{"compound": "multilayer WS2 (layers: 5, stacking: AbA CaC AcA CaC AbA)", "system": "site order: bottom to top, uppercase = anion", "method": "HSE06-D3(BJ) on r²SCAN+rVV10 geometries", "remark": "not checked against measurements", "electrostatic potential difference (vacuum above minus vacuum below) [mV]": 0.0, "out-of-plane polarization P_2D (positive upward) [pC/m]": 0.000}
{"compound": "R-stacked bilayer of trigonal prismatic MoSe2 with the top-layer anions directly above the bottom-layer metal atoms", "system": "under +2% biaxial strain, stacking listed bottom to top, anions in uppercase", "method": "HSE06-D3(BJ) on r²SCAN+rVV10 geometries", "remark": "not checked against measurements", "electrostatic potential difference (vacuum above minus vacuum below) [mV]": -53.2}